Simulation summary

PBE+D3(BJ) gives Li2Zn intermetallic (Cm) a density of states within about 0.4 eV of the Fermi level of 0.375 states/eV per atom.
optB88-vdW gives the scandium gallium telluride Sc6GaTe2 (P-62m) a density of states within about 0.4 eV of the Fermi level of 1.102 states/eV per atom.
PBE gives a neutral missing Si atom (site 2 of 3) in ordered Si0.5Ge0.125Sn0.375 (Cm) (32-atom supercell) a density of states within about 0.4 eV of the Fermi level of 0.203 states/eV per atom.
rev-vdW-DF2 predicts that a neutral missing Te atom in Ni2SbTe2 (P63/mmc) (30-atom supercell) has a density of states within about 0.4 eV of the Fermi level of 0.560 states/eV per atom.
PBE gives TiMoS3Se (P3m1) a density of states within about 0.4 eV of the Fermi level of 0.278 states/eV per atom.
r2SCAN gives neutral interstitial H in FeB-type titanium monosilicide (32-atom supercell) a density of states within about 0.4 eV of the Fermi level of 0.372 states/eV per atom.
PBE gives Mn replacing vanadium in titanium vanadium silicide TiVSi4 (Amm2) (on 1 of 6 sublattice sites) a density of states within about 0.4 eV of the Fermi level of 0.470 states/eV per atom, a spin polarisation near the Fermi level of -0.72 %, a net spin moment of the cell of 2.599 μB and a largest spin moment on one atom of 1.911 μB.
LDA gives CaIn2 intermetallic (Cmcm) (biaxially strained by +1% in the (10-10) plane) a density of states within about 0.4 eV of the Fermi level of 0.188 states/eV per atom.
PBE predicts that the tungsten rhenium oxide WReO6 (Cmmm) has a density of states within about 0.4 eV of the Fermi level of 0.215 states/eV per atom.
r2SCAN predicts that Ni replacing Co in cobalt tungsten phosphide CoWP (Pnma) (on 1 of 8 sublattice sites) has a density of states within about 0.4 eV of the Fermi level of 0.586 states/eV per atom.
PBEsol predicts that Sb replacing Sn in Ag3Zn3CdSn intermetallic (Pmm2) (on 1 of 4 sublattice sites) has a density of states within about 0.4 eV of the Fermi level of 0.306 states/eV per atom.
LDA gives 1T-rhodium ditelluride a density of states within about 0.4 eV of the Fermi level of 0.523 states/eV per atom.
rev-vdW-DF2 gives TaWS2Se2 (P-6m2) (remark: doubtful) a density of states within about 0.4 eV of the Fermi level of 0.391 states/eV per atom.
PBEsol predicts that Sc2ZrAs2S2 (Pmmm) has a density of states within about 0.4 eV of the Fermi level of 0.356 states/eV per atom.
PBEsol predicts that Ge replacing Si (next to 1 Mo, 6 Si, 4 Ti and 1 W) in ordered TiW0.5Mo0.5Si2 (Pmm2) (doped with 6.25% germanium, biaxially strained by +1.5% in the ordered crystal's own (001) plane) has a density of states within about 0.4 eV of the Fermi level of 0.450 states/eV per atom.
AM05 predicts that Mn replacing Fe (13-fold site) in diiron phosphide (P4/nmm) (with 25% manganese) has a density of states within about 0.4 eV of the Fermi level of 1.019 states/eV per atom, a spin polarisation near the Fermi level of -46.20 %, a net spin moment of the cell of 6.688 μB and a largest spin moment on one atom of 2.756 μB.